DFT results

- V5MoMn4 (P4/mmm), (110) surface, 8.1 Å film: AM05 density of states within about 0.2 eV of the Fermi level 0.970 states/eV per atom
- Sc4Sb2AsTe (P2/m), point defect W(Sc) (next to 2 As, 3 Sb and 1 Te), 1 out of 16: LDA density of states within about 0.4 eV of the Fermi level 0.394 states/eV per atom
- ScNb2Si2 (P4/mbm), neutral point defect V(Si), vs. pure elements, 30 atoms/cell: r2SCAN+D3(BJ)+SOC formation energy 4.00 eV
- RbCl2F (Cm): PET-MAD-S 1.6 (machine-learned potential) lowest optical phonon at the zone centre (negative if imaginary) 54.66 cm⁻¹